Computed values

Calculations on Ba2NiMnClF7 in #11 with r²SCAN+U yield a chlorine 3p occupation number per atom of 5.7, a Cl 3p-band center vs. VBM (occupied states) of -2.85 eV, a fluorine 2p occupation number per atom of 5.8 and a F 2p-band center vs. VBM (occupied states) of -4.05 eV.